First-principles data

| formula | space group | case | functional | remark | result |
|---|---|---|---|---|---|
| Hf3O3N2 | No. 63 | substitutional Nb impurity at the Hf site, Wyckoff position 8f (0, 0.14, 0.56) | r2SCAN with HSE06 band edges | further charges may be stable | zero phonon line (hole capture at charge 0) 3.19 eV; relaxation energy (hole capture at charge 0) 0.79 eV; mean phonon energy (hole capture at charge 0) 76 meV; lower bound on the Huang Rhys factor (hole capture at charge 0) 10.4; classical barrier to nonradiative capture (hole capture at charge 0) 1.81 eV; emission peak if radiative (hole capture at charge 0) 2.40 eV |
| Ru3Rh2Pt | No. 12 | - | DFT (r2SCAN) | - | field gradient Vzz (Pt) 2.68 ×10²¹ V/m²; field gradient's asymmetry (Pt) 0.37 |
| Cs2Cu(SeO3)2 | C2/m | - | r2SCAN shifted to the HSE06 gap | - | onset of direct absorption at 10 per μm 3.93 eV |
| c-Zr3N4 | No. 220 | at a temperature of 300 K | DFT (r2SCAN) | - | lattice thermal conductivity 7.8 W/(m K); lattice thermal conductivity in 100 nm grains 6.1 W/(m K); lattice thermal diffusivity 2.8 mm²/s |